Calculated properties

When the reaction SiH3CH3(g) → SiH3* + CH3* (dissociative adsorption) at two neighbouring atoms of a step's edge (bare Si and bare Si) on 2×1-reconstructed Si(001) with unrebonded SB steps, otherwise H-terminated (4.73 nm² cell) is calculated with HSE06-D3(BJ)//r2SCAN+rVV10 (remark: r2SCAN+rVV10 missed its lab check on barriers; a spin crossing wasn't calculated), the barrier height referenced to the adsorbed state is 1.04 eV, the apparent barrier referenced to separated reactants is 0.63 eV, the backward reaction barrier is 3.07 eV and the effective energy barrier (largest climb from any state to any later state on the path) is 1.04 eV. When the reaction O-H* + O-InMe2* → (O)2InMe* + CH4 (later ligand exchange; following O-H* + InMe3 → O-InMe2* + CH4; the grafted In is bonded to one O of the surface) on amorphous SiO2 with 4.1 OH per nm² (1.45 nm² cell) is calculated with HSE06-D3(BJ)//r2SCAN+rVV10 (remark: r2SCAN+rVV10 missed its lab check on barriers; one patch of a glass that a learned potential made), the activation energy is 1.14 eV and the reverse activation energy from the adsorbed products is 1.04 eV. When the reaction Hf(MeCp)2Me2 → Hf(MeCp)2Me* + Me* (Hf(MeCp)2Me2 = dimethylbis(methylcyclopentadienyl)hafnium) on amorphous HfO2 with 6.7 OH per nm² (1.19 nm² cell) is calculated with rev-vdW-DF2//r2SCAN+rVV10 (remark: r2SCAN+rVV10 missed its lab check on barriers; a lower path may exist; crowded by its periodic images; one patch of a glass that a learned potential made; other bonds change too), the surface reaction barrier starting from the adsorbed state is 1.52 eV. We ran ωB97M-V//r2SCAN+rVV10 on the etch step (*C)3Si(OH) + HF(g) + HF(g) → (*C)3SiF + HF(g) + H2O(g) (HF replacing OH, with a second HF as the proton's relay) on 4H-SiC(0001), with one OH on each top Si atom (0.98 nm² cell) (remark: r2SCAN+rVV10 missed its lab check on barriers; on the hexagonally stacked one of this polytype's two terraces) and found that its E(TS) − E(adsorbed state) is 2.03 eV, its energy of the TS referenced to the separated reactants is 1.06 eV and its reverse activation energy from the adsorbed products is 2.13 eV. When the reaction Cl* + H* → HCl(g) (recombinative desorption) at the two atoms of one dimer (Si-Cl and Ge-H) on Cl/Si(001)-(2×1), Cl-covered everywhere but the reaction site (2.36 nm² cell) is calculated with RPBE//r2SCAN+rVV10 (remark: r2SCAN+rVV10 missed its lab check on barriers), the activation energy is 1.89 eV, the reverse activation energy from the adsorbed products is 0.15 eV and the energetic span of the reaction path, desorption included (largest rise from any state to a later one) is 1.89 eV. We ran rev-vdW-DF2//r2SCAN+rVV10 on the reaction MoF6 → MoF5* + F* (dissociative adsorption) on TiN(100) clean surface (1.16 nm² cell) (remark: r2SCAN+rVV10 missed its lab check on barriers; a higher saddle may lie on the way; a structure isn't fully relaxed; its electronic state is in doubt; the path was followed in a higher electronic state) and found that its barrier height referenced to the adsorbed state is 0.36 eV, its apparent barrier referenced to separated reactants is -3.61 eV and its backward reaction barrier is 2.14 eV. We ran rev-vdW-DF2//r2SCAN+rVV10 on the reaction NH2* + BuSH → SBu* + NH3 (BuSH = butanethiol) on amorphous Si3N4 with 4.3 NH2 and 4.3 NH per 100 Å² of surface (1.16 nm² cell) (remark: r2SCAN+rVV10 missed its lab check on barriers; its edge-sharing tetrahedra may be unusually reactive; one patch of a glass that a learned potential made; the slab has a lower form) and found that its surface reaction barrier starting from the adsorbed state is 0.96 eV and its transition-state energy referenced to the reactants at infinite separation is 0.25 eV.